According to r²SCAN, Ni3 Si1 (space group Pm-3m, No. 221) has a room-temperature resistivity of 36.4 μΩ-cm. Experimentally, Ni3 Si1 (Pm-3m) has a resistivity of 93 μΩ cm (293 K). According to r²SCAN+rVV10, Ag1 Cs2 Cu1 I4 (space group P-4m2, No. 115) has a formation energy of -1.00 eV per atom. According to r²SCAN+U, Na3VF6 (space group C2/m) has a mass per unit volume of 3.05 g/cm3 and an energy above the convex hull of competing phases of 18 meV atom⁻¹. When Na3VF6 (cryolite, P21/c) is measured, the density is 3.09 g/cm³ (powder). At the PBEsol level, LuCoAl5 (space group P4/mmm) shows an e-ph-limited resistivity at room temperature, minimised over current direction of 7.76 μΩ-cm, a resistivity anisotropy ρ_max/ρ_min of 2.55, a Ziman resistivity ρe-ph at T = 77 K of 1.05 μΩ-cm, a temperature coefficient of the phonon-limited resistivity at room temperature of 0.39 % per K, an electron mean free time in the Drude model at room temperature of 23.2 fs and a Drude plasma frequency ωp from PBEsol of 4.66 eV. According to r²SCAN+rVV10, Cl2 I1 S1 (space group C2/m, No. 12) has an average volume per atom of 33.2 Å³ per atom. At the r²SCAN level, Al3 O20 P6 Rb1 (space group C2221, No. 20) shows an orientationally averaged coefficient of linear thermal expansion αL at room temperature from fully quasiharmonic r²SCAN calculations of 6.9 ppm/K, a percentage of the positive CTE contribution offset by negative-Grüneisen modes at room temperature (r2SCAN) of 0.0 % and a thermal expansion coefficient along the axis of lowest expansion at room temperature calculated with r2SCAN of 5.2 ppm/K. According to r²SCAN, of the electrons alone, at long wavelengths, zincblende CuCl (space group F-43m, No. 216) has a refractive index of 2.121 and a birefringence of 0.000. In experiments on it, the refractive index is 1.93 (at 589 nm, 298 K). At the r²SCAN level, Br6 Cu2 Zr1 (space group Cm, No. 8) shows a r2SCAN electronic dielectric constant of 4.59.